Computed values

r²SCAN run on La4VOSe6 (P6_3mc) finished: E_f = -2.36 eV/atom
r²SCAN run on Sr3Pd4Al7 (C2/m) finished: E_f = -0.62 eV/atom